Computed values

We ran r2SCAN+rVV10 on P-3m1 Sm2O2S(01-11) on R-3m RbLaO2(10-14) and found that its W_sep is 0.821 J m⁻², its minimum interfacial distance is 2.33 Å and its interface dipole barrier is 1.78 eV.